Calculated properties

Be(N3)Cl (space group Pmma) was studied in r2SCAN+rVV10, where its static k value equals 4.9. Within r2SCAN, RbAgNb2O6 (space group R3m) is found to have a static k value of 37.5. Within r2SCAN, Mg2VN3 (space group Cc) is found to have a static k value of 14.5. Within r2SCAN+rVV10, K2TeSe2 (space group Cmc21) is found to have a static k value of 13.1.